- 2H-TaS2 (space group P63/mmc), Rh substituting for Ta, 1 in 8: HISS (remark: doubtful: the cells may differ in a second way, such as a distortion that only some of them made, so their differences needn't come from the stated change) N(E) within ~0.4 eV of E_F 0.243 states/eV per atom